{"compound": "gaseous VCl3(OSiMe3)", "system": "name: trichloro(trimethylsiloxo)vanadium", "method": "ωB97X-D3(BJ)", "maximum Hirshfeld Nα − Nβ on one Cl atom": 0.04, "Hirshfeld spin population on the trimethylsiloxo ligand": -0.01}